SnTi₃Ca₄Si₄O₂₀ (space group P1̄) by r²SCAN -> ε_s 20.5
Tl₂Mg(SeO₄)₂·6H₂O (space group P2₁/c) by r²SCAN -> average Tl vibrational frequency ω_av 40 1/cm, average Mg vibrational frequency ω_av 320 1/cm, average H vibrational frequency ω_av 1700 1/cm, average Se vibrational frequency ω_av 321 1/cm, average O vibrational frequency ω_av 410 1/cm